{"formula": "GaInHf4", "sg": "Cmmm, no. 65", "case": "-1.2% uniaxial strain along [010]", "xc": "DFT-LDA", "electronic density of states near the Fermi level (within about 0.2 eV) [states/eV per atom]": 0.468}